## near-interface Si dangling bond with three C back-bonds at SiO₂/4H-SiC(11̄00), 0.2 Å into the 4H-SiC from interface 1, total charge 0, reaction: Si• + HF → Si-F + H
LC-ωPBE results
remark: one path at one site in one model; the released atom ends up bonded, not free; a higher saddle may be missing; not checked against measurements
apparent activation energy relative to the separated neutral dangling bond and gas-phase HF: 0.82 eV